Calculated properties

dried amorphous SiO2, with strained, exposed Si and 1.4 free OH per nm², reaction MoCl5 → MoCl4* + Cl* at a full inhibitor layer of (dimethylamino)trimethylsilane (bound by SiMe3(NMe2) → SiC3H9* + C2H6N*; 0.7 per nm²), 1.45 nm² cell, gas at 10 Pa | transition-state theory on rev-vdW-DF2//r2SCAN+rVV10 (remark: not checked against measurements; one patch of a glass that a learned potential made; the slab has a lower form; with estimated vibrations) | Arrhenius activation energy of the reaction from the adsorbed state (400 °C) 1.03 eV | log10 of the rate constant of the reaction from the adsorbed state in s⁻¹ (400 °C) 3.9 | log10 of the reverse rate constant in s⁻¹ (400 °C) 3.0 | log10 of the forward rate per site in s⁻¹, ignoring the reverse reaction (400 °C) -3.4
clean (100)-oriented TiN surface, reaction [C5H7O2]* + Mo(PhEt)2 → [C5H7O2]Mo(PhEt)* + PhEt (Mo(PhEt)2 = bis(ethylbenzene)molybdenum) at a full inhibitor layer of acetylacetone (enol) (bound by Hacac → C5H7O2* + ½ H2; 3.4 per nm²), 1.78 nm² cell, gas at 10 Pa | transition-state theory on rev-vdW-DF2//r2SCAN+rVV10 (remark: not checked against measurements; a higher saddle may lie on the way; from a constrained structure, not a true saddle; with estimated vibrations) | Arrhenius activation energy of the reaction from the adsorbed state (250 °C) 4.38 eV | log10 of the rate constant of the reaction from the adsorbed state in s⁻¹ (250 °C) -29.4 | log10 of the reaction probability per collision (250 °C) -43.2
a-Si3N4 slab terminated by NH2 (4.3 nm⁻²) and NH (4.3 nm⁻²), reaction Ru(chd)(CO)3 → Ru(chd)(CO)2* + CO (Ru(chd)(CO)3 = tricarbonyl(1,3-cyclohexadiene)ruthenium) at a full inhibitor layer of butanal (bound by butanal → C4H8O*; 0.9 per nm²), 1.16 nm² cell, gas at 10 Pa | transition-state theory on optB88-vdW//r2SCAN+rVV10 (remark: not checked against measurements; an unconfirmed saddle; its edge-sharing tetrahedra may be unusually reactive; one patch of a glass that a learned potential made; the slab has a lower form; with estimated vibrations) | Arrhenius activation energy of the reaction from the adsorbed state (250 °C) 1.48 eV | log10 of the rate constant of the reaction from the adsorbed state in s⁻¹ (250 °C) -1.2 | log10 of the reverse rate constant in s⁻¹ (250 °C) 6.1 | log10 of the reaction probability per collision (250 °C) -10.8
wurtzite CoO(0001) with 5.7 bridging OH per nm² (a model of cobalt's native oxide), reaction MoCl5 → MoCl4* + Cl* at a full inhibitor layer of aniline (bound by aniline + OH* → C6H6N* + H2O; 3.6 per nm²), 1.40 nm² cell, gas at 10 Pa | transition-state theory on rev-vdW-DF2//r2SCAN+rVV10 (remark: not checked against measurements; from a constrained structure, not a true saddle; its electronic state is in doubt; the adsorbed precursor is ionized, so this holds only at about one per cell; the rate leaves out the wait in a deeper state, so may be far too fast; the top may be a constrained point on the way into the layer; this method nearly closes the oxide's gap; with estimated vibrations) | Arrhenius activation energy of the reaction from the adsorbed state (400 °C) 0.59 eV | log10 of the rate constant of the reaction from the adsorbed state in s⁻¹ (400 °C) 8.0 | log10 of the forward rate per site in s⁻¹, ignoring the reverse reaction (400 °C) 4.1
bare Mo(110) slab, reaction MoCl5 → MoCl4* + Cl* at a full inhibitor layer of pivalic acid (bound by tBuCOOH → C5H9O* + O* + ½ H2; 2.6 per nm²), 1.54 nm² cell, gas at 10 Pa | transition-state theory on optB88-vdW//r2SCAN+rVV10 (remark: not checked against measurements; from a constrained structure, not a true saddle; the adsorbed precursor is ionized, so this holds only at about one per cell; the inhibitors move aside, over an unknown barrier; the top may be a constrained point on the way into the layer; with estimated vibrations) | Arrhenius activation energy of the reaction from the adsorbed state (400 °C) 0.24 eV | log10 of the rate constant of the reaction from the adsorbed state in s⁻¹ (400 °C) 10.4 | log10 of the forward rate per site in s⁻¹, ignoring the reverse reaction (400 °C) 3.7
bare Cu(111) slab, reaction [C6H5N]H* + SiH3(NiPr2) → [C6H5N]SiH3* + HNiPr2 (SiH3(NiPr2) = (diisopropylamino)silane) at a full inhibitor layer of aniline (bound by aniline → C6H6N* + ½ H2; 5.4 per nm²), less one molecule per cell,, 1.48 nm² cell, gas at 10 Pa | transition-state theory on optB88-vdW//r2SCAN+rVV10 (remark: not checked against measurements; a higher saddle may lie on the way; an unconfirmed saddle; other bonds change too; with estimated vibrations) | Arrhenius activation energy of the reaction from the adsorbed state (250 °C) 1.90 eV | log10 of the rate constant of the reaction from the adsorbed state in s⁻¹ (250 °C) -5.9 | log10 of the reverse rate constant in s⁻¹ (250 °C) 8.9 | log10 of the reaction probability per collision (250 °C) -19.2
bare Ru(0001), reaction HfCl4 → HfCl3* + Cl* at a full inhibitor layer of iodoethane (bound by EtI → C2H4* + I* + ½ H2; 2.5 per nm²), 1.57 nm² cell, gas at 10 Pa | transition-state theory on optB88-vdW//r2SCAN+rVV10 (remark: not checked against measurements; an unconfirmed saddle; the inhibitors move aside, over an unknown barrier; with estimated vibrations) | Arrhenius activation energy of the reaction from the adsorbed state (250 °C) 0.89 eV | log10 of the rate constant of the reaction from the adsorbed state in s⁻¹ (250 °C) 4.6 | log10 of the reverse rate constant in s⁻¹ (250 °C) 3.6 | log10 of the forward rate per site in s⁻¹, ignoring the reverse reaction (250 °C) -5.4
a-TiO2 (4.1 OH/nm²), reaction O-H* + Hf(MeCp)2Me2 → O-Hf(MeCp)2Me* + CH4 (Hf(MeCp)2Me2 = dimethylbis(methylcyclopentadienyl)hafnium), 1.46 nm² cell, gas at 10 Pa | transition-state theory on rev-vdW-DF2//r2SCAN+rVV10 (remark: this method missed its lab check on sticking probabilities; one patch of a glass that a learned potential made) | Arrhenius activation energy of the reaction from the adsorbed state (250 °C) 0.20 eV | log10 of the rate constant of the reaction from the adsorbed state in s⁻¹ (250 °C) 9.9 | log10 of the reverse rate constant in s⁻¹ (250 °C) -9.5 | log10 of the reaction probability per collision (250 °C) -0.1
Si0.5Ge0.5(100)-(2×1):H (1 H per dimer atom), reaction Si-H* + aniline → Si-NHPh* + H2, 1.22 nm² cell, gas at 10 Pa | transition-state theory on HSE06-D3(BJ)//r2SCAN+rVV10 (remark: r2SCAN+rVV10 missed its lab check on sticking probabilities; one random arrangement of the alloy) | Arrhenius activation energy of the reaction from the adsorbed state (250 °C) 1.50 eV | log10 of the rate constant of the reaction from the adsorbed state in s⁻¹ (250 °C) -2.9 | log10 of the reverse rate constant in s⁻¹ (250 °C) -5.6 | log10 of the reaction probability per collision (250 °C) -15.2
amorphous Al2O3 with 7.2 OH per nm², reaction [C4H12NSi]* + Mo(MeCp)(CO)2(NO) → [C4H12NSi]Mo(MeCp)(CO)(NO)* + CO (Mo(MeCp)(CO)2(NO) = dicarbonyl(methylcyclopentadienyl)(nitrosyl)molybdenum) at a full inhibitor layer of bis(dimethylamino)dimethylsilane (bound by SiMe2(NMe2)2 + H* → SiC4H12N* + C2H7N; 1.8 per nm²), 1.11 nm² cell, gas at 10 Pa | transition-state theory on ωB97M-V//r2SCAN+rVV10 (remark: not checked against measurements; an unconfirmed saddle; one patch of a glass that a learned potential made; the slab has a lower form; with estimated vibrations) | Arrhenius activation energy of the reaction from the adsorbed state (250 °C) 1.87 eV | log10 of the rate constant of the reaction from the adsorbed state in s⁻¹ (250 °C) -6.7 | log10 of the reverse rate constant in s⁻¹ (250 °C) 2.1 | log10 of the reaction probability per collision (250 °C) -18.8
hydroxylated (-111) surface of monoclinic ZrO2, with 4.5 bridging OH groups per nm², reaction O-H* + Hf(NMe2)4 → O-Hf(NMe2)3* + HNMe2 (Hf(NMe2)4 = tetrakis(dimethylamido)hafnium) at a full inhibitor layer of ethanol (bound by EtOH + OH* → C2H5O* + H2O; 4.5 per nm²), less one molecule per cell,, 1.33 nm² cell, gas at 10 Pa | transition-state theory on rev-vdW-DF2//r2SCAN+rVV10 (remark: not checked against measurements; with estimated vibrations) | Arrhenius activation energy of the reaction from the adsorbed state (250 °C) 0.16 eV | log10 of the rate constant of the reaction from the adsorbed state in s⁻¹ (250 °C) 11.6 | log10 of the reverse rate constant in s⁻¹ (250 °C) 7.3 | log10 of the reaction probability per collision (250 °C) -3.7
H-terminated Si(100)-(2×1), one H per surface dimer atom, reaction AsH3 → AsH2* + H* (opening one of the surface's Si-Si bonds), 1.18 nm² cell, gas at 10 Pa | transition-state theory on optB88-vdW//r2SCAN+rVV10 (remark: r2SCAN+rVV10 missed its lab check on sticking probabilities) | Arrhenius activation energy of the reaction from the adsorbed state (250 °C) 1.71 eV | log10 of the rate constant of the reaction from the adsorbed state in s⁻¹ (250 °C) -4.8 | log10 of the reverse rate constant in s⁻¹ (250 °C) -6.7 | log10 of the reaction probability per collision (250 °C) -17.8
bare W(110), reaction [CH3O3S]* + MoCl5 → Cl* + [CH3O3S]MoCl4* at a full inhibitor layer of methanesulfonic acid (bound by MeSO3H → CH3SO3* + ½ H2; 6.1 per nm²), 1.48 nm² cell, gas at 10 Pa | transition-state theory on r2SCAN+rVV10 (remark: not checked against measurements; each molecule is taken to wait as the bound ion; from a constrained structure, not a true saddle; the adsorbed precursor is ionized, so this holds only at about one per cell; with estimated vibrations) | Arrhenius activation energy of the reaction from the adsorbed state (400 °C) 4.40 eV | log10 of the prefactor of the reaction from the adsorbed state in s⁻¹ (400 °C) 11.4 | log10 of the rate constant of the reaction from the adsorbed state in s⁻¹ (400 °C) -21.6
clean germanium (100) surface with p(2×2) ordering of buckled dimers, reaction SiCl4 → SiCl3* + Cl*, 1.28 nm² cell, gas at 10 Pa | transition-state theory on HSE06-D3(BJ)//r2SCAN+rVV10 (remark: r2SCAN+rVV10 missed its lab check on sticking probabilities; a lower path may exist; with estimated vibrations) | Arrhenius activation energy of the reaction from the adsorbed state (250 °C) 0.52 eV | log10 of the rate constant of the reaction from the adsorbed state in s⁻¹ (250 °C) 8.0 | log10 of the reverse rate constant in s⁻¹ (250 °C) -4.6 | log10 of the forward rate per site in s⁻¹, ignoring the reverse reaction (250 °C) 1.7
amorphous HfO2 with 6.7 OH per nm², reaction OH* + EtSH → SEt* + H2O (EtSH = ethanethiol), 1.19 nm² cell, gas at 10 Pa | transition-state theory on optB88-vdW//r2SCAN+rVV10 (remark: r2SCAN+rVV10 missed its lab check on sticking probabilities; an approximate top, which may be no true saddle; one patch of a glass that a learned potential made) | Arrhenius activation energy of the reaction from the adsorbed state (250 °C) 0.40 eV | log10 of the rate constant of the reaction from the adsorbed state in s⁻¹ (250 °C) 8.4 | log10 of the reverse rate constant in s⁻¹ (250 °C) 10.9 | log10 of the reaction probability per collision (250 °C) -2.4
bare Co(0001) slab, reaction Ru(EtCp)2 → C14H17Ru* + H* (by C-H scission; Ru(EtCp)2 = bis(ethylcyclopentadienyl)ruthenium) at a full inhibitor layer of aniline (bound by aniline → C6H6N* + ½ H2; 2.0 per nm²), 1.47 nm² cell, gas at 10 Pa | transition-state theory on optB88-vdW//r2SCAN+rVV10 (remark: not checked against measurements; the inhibitors move aside, over an unknown barrier; with estimated vibrations) | Arrhenius activation energy of the reaction from the adsorbed state (250 °C) 1.13 eV | log10 of the rate constant of the reaction from the adsorbed state in s⁻¹ (250 °C) 2.3 | log10 of the reverse rate constant in s⁻¹ (250 °C) 0.8 | log10 of the reaction probability per collision (250 °C) -4.6
a-Ta2O5 (4.7 OH/nm²), reaction C4H9S* + H2 → BuSH + H* at a full inhibitor layer of butanethiol (bound by BuSH + OH* → C4H9S* + H2O; 3.1 per nm²), 1.27 nm² cell, gas at 10 Pa | transition-state theory on ωB97M-V//r2SCAN+rVV10 (remark: r2SCAN+rVV10 missed its lab check on layers' densities and losses; one patch of a glass that a learned potential made; the slab has a lower form) | Arrhenius activation energy of the reaction from the adsorbed state (250 °C) 1.27 eV | log10 of the rate constant of the reaction from the adsorbed state in s⁻¹ (250 °C) -1.3 | log10 of the reverse rate constant in s⁻¹ (250 °C) 6.9 | Arrhenius activation energy of desorption of the gaseous product (250 °C) 0.78 eV | log10 of the rate constant of desorption of the gaseous product in s⁻¹ (250 °C) 10.4 | log10 of the reaction probability per collision (250 °C) -14.8